Simulation summary

monoclinic HfO2 [P21/c], C on O's site next to La on Hf's site, on the O site with 4 Hf neighbours at a mean 2.20 Å, net spin 1 μB at charge 0 and 0 μB at charge -1 by DD-r2SCAN + one-dimensional multiphonon theory with HSE06 coupling (remark: such values missed their lab check badly, and real capture can be far faster) -> direct multiphonon electron capture cross-section at 300 K, charge state 0 2.6e-21 cm²
wurtzite zinc oxide, phosphorus replacing oxygen (P(O)), net spin 1 μB at charge +6 and 0 μB at charge +5 by HISS + one-dimensional multiphonon theory with HSE06 coupling (remark: it has rearranged away from the named sites; the same atoms are lower as another defect; an unsure charge correction; from an extrapolated curve; other routes probably dominate; such values missed their lab check badly, and real capture can be far faster) -> direct multiphonon electron capture cross-section at 300 K, charge state +6 7.9e-24 cm²
wurtzite aluminum nitride, calcium replacing aluminum adjacent to a vacancy on the nitrogen sublattice (Ca(Al)–V(N)), net spin 0 μB at charge +2 and 1 μB at charge +1 by HISS + one-dimensional multiphonon theory with HSE06 coupling (remark: such values missed their lab check badly, and real capture can be far faster) -> direct multiphonon hole capture cross-section at 300 K, charge state +1 3.4e-20 cm²
diamond cubic Si [Fd-3m], Bi on Si's site next to Te on Si's site, net spin 0 μB at charge +1 and 1 μB at charge 0 by HSE06 + one-dimensional multiphonon theory (remark: it has rearranged away from the named sites; depends on the cell's size; from an extrapolated curve; near or past the s-wave limit, so it only shows fast capture; such values missed their lab check badly, and real capture can be far faster) -> direct multiphonon electron capture cross-section at 300 K, charge state +1 2.8e-13 cm², direct multiphonon electron capture cross-section at 150 K, charge state +1 4.2e-13 cm², direct multiphonon electron capture cross-section at 450 K, charge state +1 2.1e-13 cm², electron capture coefficient C_n at 300 K by direct multiphonon capture, initial charge state +1 5.8e-06 cm³/s, thermal activation energy of σ_n near 300 K, electron capture at q = +1 -0.02 eV
rutile (titanium dioxide), vacancy on the titanium sublattice (V(Ti)), net spin 1 μB at charge -1 and 0 μB at charge -2, in a metastable form at charge -2 by r2SCAN + one-dimensional multiphonon theory with HSE06 coupling (remark: one charge is never the lowest (negative U); depends on the cell's size; other routes probably dominate; such values missed their lab check badly, and real capture can be far faster) -> direct multiphonon electron capture cross-section at 300 K, charge state -1 1e-16 cm²
beta-Ga2O3 [C2/m], As on Ga's site, on the Ga site with 4 O neighbours at a mean 1.84 Å, net spin 0 μB at charge +2 and 1 μB at charge +1 by r2SCAN + one-dimensional multiphonon theory with HSE06 coupling (remark: one charge is never the lowest (negative U); the host also self-traps holes; the repulsion is overstated; such values missed their lab check badly, and real capture can be far faster) -> direct multiphonon hole capture cross-section at 300 K, charge state +1 2.8e-22 cm²
wurtzite GaN [P63mc], Li on Ga's site next to Zn on Ga's site, net spin 1 μB at charge -2 and 0 μB at charge -3 by HISS + one-dimensional multiphonon theory with HSE06 coupling (remark: the pair isn't bound at some charges; other routes probably dominate; depends on where the coupling is taken; such values missed their lab check badly, and real capture can be far faster) -> direct multiphonon electron capture cross-section at 300 K, charge state -2 2.3e-21 cm²
zinc-blende gallium arsenide [F-43m], arsenic on the gallium site adjacent to a vacancy on the gallium sublattice (As(Ga)–V(Ga)), net spin 2 μB at charge +1 and 1 μB at charge 0 by DD-r2SCAN + one-dimensional multiphonon theory with HSE06 coupling (remark: the same atoms are lower as another defect; the spin is unsure; the carrier changes its orbital on the way; from an extrapolated curve; near or past the s-wave limit, so it only shows fast capture; such values missed their lab check badly, and real capture can be far faster) -> direct multiphonon hole capture cross-section at 300 K, charge state 0 7.1e-14 cm²
4H-silicon carbide, scandium replacing silicon adjacent to vanadium replacing silicon, on the quasi-cubic site of Si and the quasi-cubic site of Si, net spin 1 μB at charge +1 and 0 μB at charge 0, in a metastable form at charge 0 by HISS + one-dimensional multiphonon theory with HSE06 coupling (remark: such values missed their lab check badly, and real capture can be far faster) -> direct multiphonon hole capture cross-section at 300 K, charge state 0 9.5e-15 cm²
α-Al2O3 [R-3c], Mg on Al's site next to interstitial H, net spin 1 μB at charge -1 and 0 μB at charge -2, in a metastable form at charge -1 by HISS + one-dimensional multiphonon theory with HSE06 coupling (remark: one charge is never the lowest (negative U); the pair isn't bound at some charges; from an extrapolated curve; other routes probably dominate; depends on where the coupling is taken; such values missed their lab check badly, and real capture can be far faster) -> direct multiphonon hole capture cross-section at 300 K, charge state -2 2.2e-23 cm²
beta-silicon nitride, germanium replacing silicon adjacent to a hydrogen interstitial (Ge(Si)–H(i)), net spin 0 μB at charge +1 and 1 μB at charge 0 by r2SCAN + one-dimensional multiphonon theory with HSE06 coupling (remark: it has rearranged away from the named sites; one charge is never the lowest (negative U); one vibration describes it poorly; from an extrapolated curve; other routes probably dominate; such values missed their lab check badly, and real capture can be far faster) -> direct multiphonon electron capture cross-section at 300 K, charge state +1 1.6e-22 cm²
sphalerite zinc telluride, antimony replacing zinc (Sb(Zn)), net spin 0 μB at charge +1 and 1 μB at charge 0 by HISS + one-dimensional multiphonon theory with HSE06 coupling (remark: one vibration describes it poorly; from an extrapolated curve; such values missed their lab check badly, and real capture can be far faster) -> direct multiphonon electron capture cross-section at 300 K, charge state +1 6.1e-14 cm²
zinc-blende gallium phosphide [F-43m], rhodium replacing gallium (Rh(Ga)), net spin 0 μB at charge +2 and 1 μB at charge +1 by DD-r2SCAN + one-dimensional multiphonon theory with HSE06 coupling (remark: such values missed their lab check badly, and real capture can be far faster) -> direct multiphonon hole capture cross-section at 300 K, charge state +1 8.1e-16 cm²
IGZO (InGaZnO4) [P2/m], aluminum replacing zinc adjacent to a vacancy on the zinc sublattice (Al(Zn)–V(Zn)), with its cations ordered, net spin 1 μB at charge +2 and 0 μB at charge +1 by r2SCAN + one-dimensional multiphonon theory with HSE06 coupling (remark: one charge is never the lowest (negative U); from an extrapolated curve; other routes probably dominate; such values missed their lab check badly, and real capture can be far faster) -> direct multiphonon electron capture cross-section at 300 K, charge state +2 5.4e-15 cm²
monoclinic ZrO2 [P21/c], Sn on Zr's site, net spin 1 μB at charge -1 and 0 μB at charge -2 by r2SCAN + one-dimensional multiphonon theory with HSE06 coupling (remark: one charge is never the lowest (negative U); such values missed their lab check badly, and real capture can be far faster) -> direct multiphonon electron capture cross-section at 300 K, charge state -1 4.3e-16 cm²
alpha-quartz silica, fluorine replacing oxygen adjacent to a hydrogen interstitial (F(O)–H(i)), net spin 1 μB at charge +1 and 0 μB at charge 0 by HSE06 + one-dimensional multiphonon theory (remark: one charge is never the lowest (negative U); one vibration describes it poorly; other routes probably dominate; such values missed their lab check badly, and real capture can be far faster) -> direct multiphonon electron capture cross-section at 300 K, charge state +1 2.3e-23 cm², direct multiphonon electron capture cross-section at 150 K, charge state +1 1.3e-23 cm², direct multiphonon electron capture cross-section at 450 K, charge state +1 7.9e-23 cm², electron capture coefficient C_n at 300 K by direct multiphonon capture, initial charge state +1 3.9e-16 cm³/s, thermal activation energy of σ_n near 300 K, electron capture at q = +1 0.05 eV
argutite (germanium dioxide), tantalum replacing germanium (Ta(Ge)), net spin 0 μB at charge +1 and 1 μB at charge 0 by HISS + one-dimensional multiphonon theory with HSE06 coupling (remark: other routes probably dominate; such values missed their lab check badly, and real capture can be far faster) -> direct multiphonon electron capture cross-section at 300 K, charge state +1 4.2e-14 cm²
c-boron nitride, vanadium replacing boron, net spin 1 μB at charge +1 and 2 μB at charge 0 by HSE06 + one-dimensional multiphonon theory (remark: from an extrapolated curve; other routes probably dominate; depends on where the coupling is taken; such values missed their lab check badly, and real capture can be far faster) -> direct multiphonon hole capture cross-section at 300 K, charge state 0 1.3e-23 cm², direct multiphonon hole capture cross-section at 150 K, charge state 0 1.7e-23 cm², direct multiphonon hole capture cross-section at 450 K, charge state 0 1.4e-23 cm², direct multiphonon hole capture coefficient at 300 K for the defect in charge state 0 1.5e-16 cm³/s, local Arrhenius activation energy of the cross-section for capturing a hole at charge 0, near 300 K 0.00 eV
zinc-blende ZnS, sulfur on the zinc site (S(Zn)), net spin 0 μB at charge 0 and 1 μB at charge -1 by r2SCAN + one-dimensional multiphonon theory with HSE06 coupling (remark: a lower electronic state was found; the carrier changes its orbital on the way; one vibration describes it poorly; from an extrapolated curve; such values missed their lab check badly, and real capture can be far faster) -> direct multiphonon electron capture cross-section at 300 K, charge state 0 9.4e-16 cm²
tetragonal strontium titanate [I4/mcm], rhenium replacing titanium (Re(Ti)), net spin 1 μB at charge +2 and 2 μB at charge +1 by DD-r2SCAN + one-dimensional multiphonon theory with HSE06 coupling (remark: the carrier changes its orbital on the way; depends on the cell's size; may include a distortion of the host itself; from an extrapolated curve; such values missed their lab check badly, and real capture can be far faster) -> direct multiphonon electron capture cross-section at 300 K, charge state +2 1.4e-14 cm², direct multiphonon hole capture cross-section at 300 K, charge state +1 3e-21 cm²
HfZrO4 [Pc], C on O's site next to interstitial H, on the O site with 1 Hf + 2 Zr neighbours at a mean 2.11 Å, net spin 0 μB at charge +1 and 1 μB at charge 0 by HISS + one-dimensional multiphonon theory with HSE06 coupling (remark: a lower electronic state was found; one charge is never the lowest (negative U); the carrier changes its orbital on the way; one vibration describes it poorly; from an extrapolated curve; near or past the s-wave limit, so it only shows fast capture; such values missed their lab check badly, and real capture can be far faster) -> direct multiphonon electron capture cross-section at 300 K, charge state +1 1e-14 cm²
c-indium oxide, gallium replacing indium adjacent to a vacancy on the indium sublattice (Ga(In)–V(In)), on the In site with 6 O neighbours at a mean 2.19 Å and the In site with 6 O neighbours at a mean 2.19 Å, net spin 1 μB at charge -2 and 0 μB at charge -3, in a metastable form at charge -3 by HISS + one-dimensional multiphonon theory with HSE06 coupling (remark: one charge is never the lowest (negative U); such values missed their lab check badly, and real capture can be far faster) -> direct multiphonon electron capture cross-section at 300 K, charge state -2 1.3e-17 cm²
rutile tin dioxide, technetium replacing tin (Tc(Sn)), net spin 2 μB at charge +1 and 3 μB at charge 0 by HISS + one-dimensional multiphonon theory with HSE06 coupling (remark: other routes probably dominate; such values missed their lab check badly, and real capture can be far faster) -> direct multiphonon electron capture cross-section at 300 K, charge state +1 7.6e-22 cm²
zircon-type hafnium silicate, germanium replacing hafnium (Ge(Hf)), net spin 0 μB at charge 0 and 1 μB at charge -1 by r2SCAN + one-dimensional multiphonon theory with HSE06 coupling (remark: one charge is never the lowest (negative U); such values missed their lab check badly, and real capture can be far faster) -> direct multiphonon electron capture cross-section at 300 K, charge state 0 1.8e-17 cm²